[r2SCAN on r2SCAN+rVV10 geometries] 7-cation-layer α-Al2O3(0001) slab (corundum, R-3c) in vacuum, 1 indium in place of aluminum per 78 Å² cell, second cation layer, clean surfaces, 2×2, Miller indices from a 4.8×4.8×13.0 Å cell (remark: not checked against measurements): solution energy (taking up bixbyite In2O3 and giving off corundum) = 1.292 eV per In, ΔE_vac(doped) − ΔE_vac(undoped) with ΔE_vac taken as dopant-side face minus far face = -0.11 eV
[r²SCAN] Au interstitial in a-W36Si14N50, geometry-optimized from the largest cavities, site average (remark: a learned potential made the glass): q_Bader(Au) at the lowest-barrier saddle point = -0.25 e, volume of the Bader basin of Au at the easiest hop's saddle = 22.2 Å3, on-site magnetic moment of gold at the saddle point of the lowest-activation-energy hop = 0 Bohr magnetons, dNN(Au) at the saddle point of the lowest-barrier hop = 2.26 angstrom